Simulation summary

When Ta substituting for Ti in a sheet of TiPtSe4 (1 in 6) is calculated with DFT-r2SCAN, the work function Φ is 4.7 eV.
We ran DFT-PBEsol on the (11-20) Hf2TiSiC4 surface (space group P3m1, trigonal) (8.5 Å thick film) and found that its ionization potential (IP) is 3.7 eV.
We ran DFT-HSE06 on the (100) In2GeSTe2 surface (space group I4mm, tetragonal) (8.4 Å thick film) (remark: doubtful: this k-mesh is coarse for a metal) and found that its conduction band minimum below the vacuum level is 4.3 eV.
When Cd4AsSe2I (space group I-42m, tetragonal) is calculated with MGGAC, the calculated maximum bandgap in the neighbourhood of the Fermi energy is 1.481 eV and the calculated HOMO-LUMO gap is 1.481 eV.
When the (11-20) surface of Cr2NbMoN4 (space group P3m1) (4.2 Å film) is calculated with MACE-MPA-0 (machine-learned potential), the specific surface energy is 2.0 J m⁻².
We ran DFT-HSE06 on a neutral Zn vacancy in Zn2Ga (space group I4/mmm) (27-atom cell) (remark: doubtful) and found that its near-Fermi-level density of states (DOS, window half-width ≈ 0.4 eV) is 0.226 states/eV per atom.
We ran DFT-PBEsol on a substitutional hydrogen impurity at the oxygen site (site 1 of 3) in triclinic double perovskite strontium magnesium molybdate (1 out of 24) (remark: doubtful) and found that its total spin moment ms of the cell is 0.315 μ_B and its maximum local spin moment is 0.059 μ_B.
When diniobium carbide (Nb2C) (space group P-3m1, trigonal) is calculated with DFT (LDA), the near-Fermi-level density of states (DOS, window half-width ≈ 0.4 eV) is 0.556 states/eV per atom.